According to HSE06, orthorhombic GaNbO4 (gallium niobate) in Cmmm has a calculated band gap of 3.11 eV.

At the RPBE level, antifluorite Na2S in Fm-3m (-1.6% biaxial strain in the (001) plane) shows a calculated band gap of 2.57 eV.